First-principles data

DFT (r2SCAN) predicts that BaPdIn (P2<sub>1</sub>3, cubic) has a formation energy of -0.67 eV per atom.